Relaxed structures from a DFT study of these cases:
- bis(cyclopentadienyl)dimethylhafnium adsorbed on a full inhibitor layer of acetylacetone (enol) (bound by Hacac → C5H7O2* + ½ H2; 2.7 per nm²) on bare Cu(111)
- the reaction [C5H7O2]* + HfCp2Me2 → Me* + [C5H7O2]Hf(C5H5)2Me* (HfCp2Me2 = bis(cyclopentadienyl)dimethylhafnium) at a full inhibitor layer of acetylacetone (enol) (bound by Hacac → C5H7O2* + ½ H2; 2.7 per nm²) on bare Cu(111)
- bis(cyclopentadienyl)dimethylhafnium adsorbed on a full inhibitor layer of acetylacetone (enol) (bound by Hacac → C5H7O2* + ½ H2; 2.7 per nm²), less one molecule per cell, on bare Cu(111)
- the reaction HfCp2Me2 → HfC11H13* + CH3* (HfCp2Me2 = bis(cyclopentadienyl)dimethylhafnium) at a full inhibitor layer of acetylacetone (enol) (bound by Hacac → C5H7O2* + ½ H2; 2.7 per nm²), less one molecule per cell, on bare Cu(111)

They can include metastable forms and reference structures, such as a clean host or a free molecule. Learned potentials proposed many of the starting structures, and made any amorphous part.

A slab (C27Cu108H37HfO6), relaxed in r2SCAN+rVV10 with the first 54 atoms held:
179
Lattice="13.0813 0 0 -6.5407 11.3288 0 0 0 27.5" pbc="T T F"
Cu 2.907 0 6
Cu 7.267 0 6
Cu 11.628 0 6
Cu 0.727 1.259 6
Cu 5.087 1.259 6
Cu 9.448 1.259 6
Cu -1.454 2.518 6
Cu 2.907 2.518 6
Cu 7.267 2.518 6
Cu 0.727 3.776 6
Cu 5.087 3.776 6
Cu 9.448 3.776 6
Cu -1.454 5.035 6
Cu 2.907 5.035 6
Cu 7.267 5.035 6
Cu -3.634 6.294 6
Cu 0.727 6.294 6
Cu 5.087 6.294 6
Cu -1.454 7.553 6
Cu 2.907 7.553 6
Cu 7.267 7.553 6
Cu -3.634 8.811 6
Cu 0.727 8.811 6
Cu 5.087 8.811 6
Cu -5.814 10.07 6
Cu -1.453 10.07 6
Cu 2.907 10.07 6
Cu 1.454 0 8.055
Cu 5.814 0 8.055
Cu 10.174 0 8.055
Cu -0.727 1.259 8.055
Cu 3.634 1.259 8.055
Cu 7.994 1.259 8.055
Cu 1.454 2.518 8.055
Cu 5.814 2.518 8.055
Cu 10.174 2.518 8.055
Cu -0.727 3.776 8.055
Cu 3.634 3.776 8.055
Cu 7.994 3.776 8.055
Cu -2.907 5.035 8.055
Cu 1.454 5.035 8.055
Cu 5.814 5.035 8.055
Cu -0.727 6.294 8.055
Cu 3.634 6.294 8.055
Cu 7.994 6.294 8.055
Cu -2.907 7.553 8.055
Cu 1.454 7.553 8.055
Cu 5.814 7.553 8.055
Cu -5.087 8.811 8.055
Cu -0.727 8.811 8.055
Cu 3.634 8.811 8.055
Cu -2.907 10.07 8.055
Cu 1.454 10.07 8.055
Cu 5.814 10.07 8.055
Cu 8.725 0 10.097
Cu 13.071 0 10.094
Cu 2.154 1.246 10.083
Cu 10.897 1.23 10.148
Cu 6.54 1.252 10.095
Cu -0.016 2.498 10.093
Cu 4.367 2.506 10.099
Cu 8.718 2.496 10.134
Cu 10.891 3.743 10.117
Cu 2.177 3.763 10.072
Cu 6.527 3.751 10.117
Cu 0.005 5.035 10.08
Cu 4.365 4.995 10.113
Cu 8.704 5.011 10.079
Cu -2.186 6.278 10.064
Cu 2.18 6.281 10.084
Cu 6.537 6.288 10.109
Cu -0.003 7.53 10.08
Cu 4.33 7.552 10.126
Cu 8.707 7.551 10.114
Cu -2.209 8.8 10.131
Cu 2.165 8.778 10.068
Cu 6.524 8.787 10.101
Cu -4.391 10.033 10.135
Cu -0.024 10.03 10.113
Cu 4.352 10.048 10.071
Cu -2.185 11.297 10.084
Cu 2.854 9.997 12.041
Cu 2.879 0.015 12.075
Cu 5.063 1.214 12.097
Cu 7.228 2.422 12.148
Cu 2.901 2.507 12.08
Cu 0.747 3.81 12.065
Cu 9.501 3.798 12.133
Cu -1.417 5.032 12.101
Cu 2.894 5.028 12.098
Cu 7.223 5.058 12.097
Cu -3.575 6.267 12.052
Cu 5.051 6.281 12.105
Cu -1.423 7.496 12.082
Cu 0.731 8.745 12.138
Cu 7.227 10.071 12.143
Cu 5.06 11.224 12.131
Cu 0.703 11.288 12.084
Cu 9.44 1.194 12.211
Cu 0.776 1.276 12.157
Cu -1.463 2.541 12.158
Cu 5.07 3.754 12.244
Cu 0.749 6.292 12.177
Cu 7.243 7.502 12.165
Cu -3.649 8.789 12.216
Cu 5.053 8.761 12.172
Cu -1.45 10.066 12.19
Cu 2.862 7.512 12.254
O 8.036 3.836 13.596
O -0.429 1.748 13.768
C 5.719 9.996 13.821
O 8.437 7.847 13.932
O -2.376 9.484 13.962
H 2.605 4.302 14.134
O 9.864 1.436 14.184
O 5.282 3.189 14.234
H 5.294 9.07 14.237
H 6.734 10.08 14.238
H 2.832 10.277 14.177
H 5.142 10.813 14.269
H 0.167 10.011 14.365
H -0.561 5.752 14.659
H 4.642 5.946 14.706
H 4.055 0.687 14.83
C 8.055 4.193 14.848
H 9.525 5.723 14.778
H -1.054 7.449 14.767
C -0.396 1.666 15.05
C 2.678 4.943 15.005
C 2.294 9.812 14.992
C -2.915 9.956 15.018
H 10.172 4.128 15.089
Hf 1.77 7.319 15.059
C -4.801 8.323 15.106
C 0.891 9.709 15.11
H 1.652 2.252 15.187
C -0.394 6.69 15.205
C 9.336 4.792 15.327
C 3.77 5.79 15.326
H 6.394 7.343 15.286
H 1.354 0.539 15.404
C 10.208 1.501 15.39
C 5.725 3.427 15.384
C -4.023 9.359 15.642
C -2.342 11.221 15.576
C 0.969 1.535 15.65
C 6.981 4.016 15.696
H -1.264 11.13 15.718
C 11.547 1.626 15.846
C 7.181 7.724 15.939
H 8.157 1.297 15.972
H 0.811 4.47 16.108
C 1.751 4.996 16.061
H 3.872 2.767 16.245
H -0.728 6.521 16.238
C 2.879 9.276 16.155
C 9.13 1.412 16.445
H 9.329 5.004 16.396
C 0.601 9.137 16.369
H 3.937 9.239 16.362
H 3.725 0.191 16.51
H 7.577 6.871 16.497
C 4.876 3.031 16.568
C 3.522 6.348 16.593
H -4.326 9.758 16.602
H 0.971 1.657 16.734
H 7.145 4.26 16.738
H 6.772 8.441 16.652
H -0.383 8.921 16.753
H 11.697 1.607 16.919
C 2.26 5.878 17.04
C 1.825 8.873 17.019
H 9.316 0.56 17.103
H 5.331 2.173 17.072
H 9.13 2.313 17.063
H 4.173 7.025 17.123
H 4.82 3.845 17.293
H 1.781 6.122 17.976
H 1.942 8.451 18.004

A slab (C15Cu108H21O6), relaxed in r2SCAN+rVV10 with the first 54 atoms held:
150
Lattice="13.0813 0 0 -6.5407 11.3288 0 0 0 25" pbc="T T F"
Cu 2.907 0 6
Cu 7.267 0 6
Cu 11.628 0 6
Cu 0.727 1.259 6
Cu 5.087 1.259 6
Cu 9.448 1.259 6
Cu -1.454 2.518 6
Cu 2.907 2.518 6
Cu 7.267 2.518 6
Cu 0.727 3.776 6
Cu 5.087 3.776 6
Cu 9.448 3.776 6
Cu -1.454 5.035 6
Cu 2.907 5.035 6
Cu 7.267 5.035 6
Cu -3.634 6.294 6
Cu 0.727 6.294 6
Cu 5.087 6.294 6
Cu -1.454 7.553 6
Cu 2.907 7.553 6
Cu 7.267 7.553 6
Cu -3.634 8.811 6
Cu 0.727 8.811 6
Cu 5.087 8.811 6
Cu -5.814 10.07 6
Cu -1.453 10.07 6
Cu 2.907 10.07 6
Cu 1.454 0 8.056
Cu 5.814 0 8.056
Cu 10.174 0 8.056
Cu -0.727 1.259 8.056
Cu 3.634 1.259 8.056
Cu 7.994 1.259 8.056
Cu 1.454 2.518 8.056
Cu 5.814 2.518 8.056
Cu 10.174 2.518 8.056
Cu -0.727 3.776 8.056
Cu 3.634 3.776 8.056
Cu 7.994 3.776 8.056
Cu -2.907 5.035 8.056
Cu 1.454 5.035 8.056
Cu 5.814 5.035 8.056
Cu -0.727 6.294 8.056
Cu 3.634 6.294 8.056
Cu 7.994 6.294 8.056
Cu -2.907 7.553 8.056
Cu 1.454 7.553 8.056
Cu 5.814 7.553 8.056
Cu -5.087 8.811 8.056
Cu -0.727 8.811 8.056
Cu 3.634 8.811 8.056
Cu -2.907 10.07 8.056
Cu 1.454 10.07 8.056
Cu 5.814 10.07 8.056
Cu 13.062 0.008 10.094
Cu 10.887 1.249 10.128
Cu 2.155 1.251 10.091
Cu 6.546 1.256 10.104
Cu -0.009 2.506 10.098
Cu 4.359 2.51 10.098
Cu 2.178 3.769 10.082
Cu 6.527 3.756 10.115
Cu 10.884 3.762 10.125
Cu 0.002 5.027 10.079
Cu 4.364 5.005 10.113
Cu 8.706 5.013 10.085
Cu -2.18 6.285 10.064
Cu 2.178 6.282 10.088
Cu 6.544 6.291 10.13
Cu 0.003 7.538 10.083
Cu 4.343 7.536 10.078
Cu 8.707 7.558 10.13
Cu -2.2 8.802 10.143
Cu 2.173 8.799 10.079
Cu 6.527 8.786 10.094
Cu -4.361 10.041 10.097
Cu -0.027 10.048 10.114
Cu 4.358 10.069 10.104
Cu -2.18 11.3 10.089
Cu 2.184 11.325 10.107
Cu 8.717 2.503 10.151
Cu -3.575 6.272 12.048
Cu 2.879 0.018 12.071
Cu 5.06 1.213 12.087
Cu 2.884 2.51 12.108
Cu -1.452 2.568 12.132
Cu 0.749 3.798 12.107
Cu -1.414 5.038 12.127
Cu 2.886 5.031 12.132
Cu 7.24 5.048 12.104
Cu 0.743 6.278 12.144
Cu 5.048 6.29 12.123
Cu -1.406 7.493 12.095
Cu 2.894 7.522 12.138
Cu 0.736 8.773 12.122
Cu 5.051 8.772 12.12
Cu 2.883 10.001 12.117
Cu 7.245 10.062 12.052
Cu 0.708 11.282 12.113
Cu 9.442 1.215 12.188
Cu 0.763 1.256 12.169
Cu 7.216 2.448 12.16
Cu 5.037 3.77 12.201
Cu 9.5 3.797 12.176
Cu 7.214 7.532 12.215
Cu -3.637 8.787 12.217
Cu -1.429 10.062 12.228
Cu 5.052 11.229 12.156
O 12.326 1.248 13.643
O 8.099 3.884 13.698
O 8.241 8.036 13.932
O -2.487 9.484 13.915
O 5.417 3.324 14.114
O 9.479 1.071 14.154
H 9.645 5.77 14.803
H 5.881 9.03 14.846
H 4.303 0.696 14.86
C -0.734 1.493 14.921
C 8.017 4.418 14.877
H 0.971 2.739 14.97
C 7.971 8.746 14.963
C -2.98 10.042 14.957
C 5.56 4.096 15.108
H 3.752 5.175 15.09
H 1.318 1.035 15.208
C 9.88 1.237 15.331
H 10.063 4.174 15.403
C 9.292 4.949 15.442
C 0.612 1.83 15.47
C 6.602 8.583 15.546
C -4.218 9.681 15.507
C -2.192 11.17 15.549
C 6.815 4.555 15.564
H 6.353 7.522 15.608
H -1.139 10.888 15.617
C 11.224 1.466 15.729
C 4.305 4.543 15.798
H 3.672 3.677 16.004
H 7.978 1.805 16.108
C 8.82 1.174 16.4
H -4.537 10.209 16.396
H 8.448 0.148 16.453
H 3.975 0.151 16.524
H 0.603 1.986 16.548
H 6.844 5.089 16.504
H 9.178 5.315 16.461
H 6.494 9.063 16.518
H 4.49 5.106 16.712
H 11.39 1.648 16.782
H 9.185 1.471 17.382
